DFT results

Task: estimate the r2SCAN+D3(BJ) result for La4Sb2S3 (space group P-3m1).
Answer: average electron effective mass 0.66 m_e

Task: estimate the rVV10 result for Al3As3Si3SeS2 (space group P31m) (remark: doubtful).
Answer: average electron effective mass 0.47 m_e

Q: What does DFT-PBEsol give for InAl3Sb4 (space group P-4m2) (remark: doubtful)?
A: The average electron effective mass is 0.14 m_e.

Task: estimate the SOGGA result for AgRhS2 (space group P3m1).
Answer: average electron effective mass 0.30 m_e

Task: estimate the DFT-r2SCAN result for Ba2Cu2STe2 (space group C2/m).
Answer: average electron effective mass 0.50 m_e

Q: What does DFT-PBEsol give for Pb5SeTe4 (space group R-3m) (remark: doubtful)?
A: The average electron effective mass is 0.12 m_e.

Q: What does HISS give for Ra4SO3 (space group C2/m)?
A: The average electron effective mass is 0.33 m_e.

Q: What does DFT (LDA) give for Rb2CsTeH (space group P4/mmm)?
A: The average electron effective mass is 0.38 m_e.

Task: estimate the DFT-PBEsol result for SrPbSeO6 (space group P312).
Answer: average electron effective mass 0.40 m_e

Task: estimate the r2SCAN+rVV10 result for YPSe4 (space group P-1).
Answer: average electron effective mass 0.75 m_e

Q: What does DFT-PBEsol give for FrCsBr2Cl2 (space group P-1)?
A: The average electron effective mass is 1.08 m_e.

Task: estimate the r2SCAN+rVV10 result for TiHf2O6 (space group P-31m).
Answer: average electron effective mass 1.50 m_e